First-principles data

We ran r2SCAN+rVV10 on the reaction Ge-O + H2O → Ge-OH + H-O of one molecule with one Ge-O bond in amorphous GeO2 network (at one 1.76 Å bond picked as typical, with the attacked Ge bonded to 4 O, and the leaving O to 2 Ge at an angle of 126° to the bond, with the molecule beside it, before it reacts) (remark: a learned potential made the glass; other bonds change too) and found that its internuclear distance r between the attacked germanium and the leaving oxygen is 1.76 Å, its d(Ge–O) between the attacked atom and the O from the molecule is 3.96 Å, its O(molecule)–H(transferred) distance is 0.98 Å and its O···H distance (leaving atom to transferred atom) is 4.94 Å.